Calculated properties

PBEsol gives Rb3Cs3Cd6AsP5 (space group P31m) a heat of formation of -0.33 eV atom⁻¹.

PBEsol predicts that Mn2Fe5Ni intermetallic (space group P4mm) has a heat of formation of 0.07 eV atom⁻¹.